amorphous Ge19Sn5Se76 by r2SCAN+rVV10 (remark: a learned potential made the glass) -> harmonic heat capacity (100 K) 0.215 J/(g K), harmonic heat capacity (150 K) 0.257 J/(g K), harmonic heat capacity (200 K) 0.278 J/(g K), harmonic heat capacity (250 K) 0.289 J/(g K), harmonic heat capacity (300 K) 0.296 J/(g K), harmonic heat capacity (400 K) 0.303 J/(g K)
amorphous Zr0.1818Al0.1818O0.6364, Br_i, arithmetic mean over sites by HSE06 hybrid DFT (remark: this method failed its lab check; a learned potential made the glass) -> effective correlation energy U (charge 0) -0.63 eV